Formula & Space group & Case & Method & Remark & Surface energy [J/m2] & experiment \\
\hline
ordered AlP$_{0.6}$As$_{0.4}$ & R3m & (11$\bar{2}$0)-oriented surface, 3.9 Å film & DFT (PBE) & doubtful: it includes the strain energy of another functional's geometry & 0.65 & - \\
PbTaSe$_{2}$ & P$\bar{6}$m2 & (11$\bar{2}$0)-oriented surface, 5.1 Å film & PET-OMAD-S (machine-learned potential) & - & 0.92 & - \\
ordered In$_{0.5}$Ga$_{0.5}$P & Pmn2$_{1}$ & (100)-oriented surface, 10.0 Å film & MACE-MPA-0 (machine-learned potential) & - & 0.61 & - \\
Mn$_{2}$WB$_{4}$ & Immm & (010)-oriented surface, 7.7 Å film & PET-OMat-S (machine-learned potential) & - & 2.96 & - \\
Ag$_{3}$Au & P6$_{3}$/mmc & (0001)-oriented surface, 4.8 Å film & DFT (PBE) & - & 0.70 & - \\
AgCuAl2 & R3m & (11-20) surface, 8.6 Å film & r2SCAN meta-GGA & doubtful: it includes the strain energy of another functional's geometry & 1.09 & - \\
ordered Hf$_{0.5}$Ti$_{0.5}$O$_{2}$ & I$\bar{4}$m2 & (100)-oriented surface, 3.9 Å film & PET-OMat-S (machine-learned potential) & - & 0.63 & - \\
SrCaTe2 & P4/mmm & (110) surface, 16.2 Å film & DFT (PBEsol) & - & 0.33 & - \\
Ga$_{2}$InN$_{3}$ & Cm & (010)-oriented surface, 5.0 Å film & MACE-MPA-0+D3(BJ) (machine-learned potential) & - & 1.79 & - \\
titania(B) & C2/m & (100)-oriented surface, 11.8 Å film & SevenNet-l3i5 (machine-learned potential) & - & 0.69 & TiO2 (rutile, P42/mnm): mean surface energy = 2.2 J/m² (calorimetry) \\
In$_{2}$CuAu & P$\bar{3}$m1 & (10$\bar{1}$0)-oriented surface, 14.6 Å film & DFT (PBEsol) & - & 0.83 & - \\
CuCo & P$\bar{6}$m2 & (11$\bar{2}$0)-oriented surface, 7.4 Å film & DFT (PBEsol) & - & 2.30 & - \\